Calculated properties

Within r2SCAN+rVV10, Zr<sub>5</sub>As<sub>2</sub>Te<sub>4</sub> (C2/m) is found to have a B<sub>0</sub> of 78 GPa.